{"compound": "BaSn2O3", "space_group": "C2/c, No. 15", "system": "electrons in the conduction band", "method": "HSE06 + SOC", "highest power factor normalised by the relaxation time at room temperature [×10¹⁰ W/(m K² s)]": 15, "highest power factor normalised by the relaxation time at 600 K [×10¹⁰ W/(m K² s)]": 29, "highest power factor normalised by the relaxation time at 900 K [×10¹⁰ W/(m K² s)]": 40}
{"compound": "TlInS2", "space_group": "R-3m", "system": "holes", "method": "r2SCAN + SOC", "remark": "The undoped crystal's own electrons and holes change the coefficient by 10 μV/K or more up to 10¹⁸ per cm³ at 900 K, and the second set's often at heavier doping and lower temperature too. Those values hang on the gap, and on giving electrons and holes the same relaxation time. r2SCAN usually makes a gap too narrow. HSE06 gives these bands a gap of 1.21 eV", "largest ratio of power factor to scattering time at 900 K with a thermopower of at least 100 μV/K in magnitude [×10¹⁰ W/(m K² s)]": 31}
{"compound": "Ba(NH3)(BH4)2", "space_group": "Pnma, No. 62", "system": "hole transport", "method": "r2SCAN + SOC", "remark": "The holes are so heavy that they may hop rather than move in bands, which the calculation assumes", "highest power factor normalised by the relaxation time at room temperature [×10¹⁰ W/(m K² s)]": 9.6, "highest power factor normalised by the relaxation time at 600 K [×10¹⁰ W/(m K² s)]": 8.3, "highest power factor normalised by the relaxation time at 900 K [×10¹⁰ W/(m K² s)]": 7.2}
{"compound": "SrCaGaGeN", "space_group": "P21/m", "system": "electrons", "method": "HSE06 + SOC", "highest power factor normalised by the relaxation time at room temperature [×10¹⁰ W/(m K² s)]": 13, "highest power factor normalised by the relaxation time at 600 K [×10¹⁰ W/(m K² s)]": 30, "highest power factor normalised by the relaxation time at 900 K [×10¹⁰ W/(m K² s)]": 45}